DFT results

Task: estimate the rev-vdW-DF2 result for an ordered monolayer of the carboxylic acid C7H5F9O2 (R-COOH → RCOO* + H*, R = 1H,1H,2H,2H-perfluorohexyl, H* on a surface anion) on bare AlN(10-10) surface (2.59 molecules/nm², 2 per cell) (remark: this kind of calculation missed its lab check; such tilts were far too large).
Answer: average tilt of the tails away from the perpendicular to the surface 62.5 deg

Task: estimate the rev-vdW-DF2 result for an ordered monolayer of the phosphonic acid C6H6F9O3P (R-PO(OH)2 → RPO3H* + H*, R = 1H,1H,2H,2H-perfluorohexyl, H* on a surface anion) on bare wurtzite ZnO(10-10) (2.39 molecules per nm², 2 per cell) (remark: this kind of calculation missed its lab check; such tilts were far too large).
Answer: average tilt of the tails away from the perpendicular to the surface 62.5 deg

Task: estimate the rev-vdW-DF2 result for an ordered monolayer of the carboxylic acid C19H38O2 (R-COOH → RCOO* + ½ H2, R = octadecyl) on bare Co(0001) surface (5.44 molecules/nm², 2 per cell) (remark: this kind of calculation missed its lab check; such tilts were far too large).
Answer: average tilt of the tails away from the perpendicular to the surface 24 deg

Task: estimate the rev-vdW-DF2 result for an ordered monolayer of the sulfonic acid C6H6O3S (R-SO3H → RSO3* + H*, R = phenyl, H* on a surface anion) on bare β-Ga2O3(010) (2.91 molecules per nm², 2 per cell) (remark: this kind of calculation missed its lab check; such tilts were far too large).
Answer: average tilt of the tails away from the perpendicular to the surface 55.5 deg

Q: What does rev-vdW-DF2 give for an ordered monolayer of the phosphonic acid C4H11O3P (R-PO(OH)2 → RPO3H* + H*, R = butyl, H* on a surface anion) on bare tetragonal SrTiO3(001), SrO-ended (4.95 molecules/nm², 3 per cell) (remark: this kind of calculation missed its lab check; such tilts were far too large)?
A: The average tilt of the tails away from the perpendicular to the surface is 22.7 deg.

Q: What does rev-vdW-DF2 give for an ordered monolayer of the alcohol C4H10O (R-OH → RO* + ½ H2, R = butyl) on bare Cu(100) surface (5.26 molecules/nm², 2 per cell) (remark: this kind of calculation missed its lab check; such tilts were far too large)?
A: The average tilt of the tails away from the perpendicular to the surface is 40 deg.